First-principles data

Q: What does SG4 give for the (100) surface of K2HOBr (space group P21/m) (12.6 Å film)?
A: The specific surface energy is 0.16 J m⁻².

Q: What does AM05 give for Co5Ir7 (space group Cmmm)?
A: The density of states within about 0.4 eV of the Fermi energy is 1.332 states/eV per atom, the spin polarization near the Fermi level is -8.82 % and the largest local magnetic moment (spin contribution) is 1.405 μB.

Q: What does r2SCAN give for the (001) surface plane of Sc3Si (space group Pnma) (8.4 Å film)?
A: The density of states within about 0.2 eV of the Fermi energy is 1.234 states/eV per atom.

Q: What does HSE06 give for a substitutional tellurium impurity at the platinum site in pyrite platinum pernitride (1 in 8) (remark: doubtful: it includes the strain energy of another functional's geometry)?
A: The substitution energy is 4.73 eV.

Q: What does HSE12s give for the (100) surface of Zr3Cr2N5 (space group C2/m) (13.1 Å film)?
A: The WF is 4.19 eV.

Q: What does PBEsol give for a substitutional bromine impurity at the fluorine site (site 1 of 3) in MnSrF5 (space group C2/c) (1 in 20) (remark: not the ground state)?
A: The substitution energy is 2.70 eV.

Q: What does v2-sregTM give for Ga2AlTe3 (space group C2/m)?
A: The calculated largest Eg near the Fermi energy is 1.439 eV and the calculated E_LUMO − E_HOMO is 1.439 eV.

Task: estimate the PBEsol result for ordered Hf5Zn2Al0.5Ga0.5 (space group Cmmm) (remark: doubtful: it relaxed to a cell whose proportions differ from the given one's by over 8%).
Answer: density of states within about 0.4 eV of the Fermi energy 0.782 states/eV per atom, Hill-averaged shear modulus GH 50.96 GPa, polycrystalline Young's modulus (Hill) 133.5 GPa, highest Γ-point phonon frequency of the simulation cell 269.4 cm^-1, ΔE_mix vs. I4/mmm Hf5Zn2Al and I4/mmm Hf5Zn2Ga 0.371 meV atom⁻¹ and νH 0.310

Q: What does vdW-DF-C09 give for Al5Nb12SiC6 (space group P-62m) (remark: doubtful: it includes the strain energy of another functional's geometry)?
A: The ΔEf is -0.59 eV/atom.

Q: What does r²SCAN+D3(BJ)-ATM give for a substitutional arsenic impurity at the oxygen site in rhombohedral potassium niobate (1 in 21)?
A: The net spin magnetic moment per cell is 1 μB and the largest local magnetic moment (spin contribution) is 0.446 μB.

Task: estimate the r²SCAN+rVV10 result for OII-hafnium oxide.
Answer: median photon energy of the optical transitions 9.476 eV

Q: What does LDA give for NiHf2Ge2 (space group C2/m) (remark: doubtful: it includes the strain energy of another functional's geometry)?
A: The ΔEf is -0.76 eV/atom.